Calculated properties

| Formula | Space group | Theory | Remark | Hole mass (harmonic mean over directions) [m_e] |
|---|---|---|---|---|
| MgCd3At8 | I-42m | r²SCAN+D3(BJ) | doubtful | 0.583 |
| AgGaC$_{4}$P$_{2}$N$_{2}$ | Cmm2 | r2SCAN | - | 2.019 |
| Pb$_{4}$Ta$_{2}$O$_{9}$ | P6$_{3}$/m | r2SCAN | doubtful | 1.150 |
| Cd$_{2}$Be$_{2}$S$_{3}$Se | Amm2 | mBJ | - | 0.593 |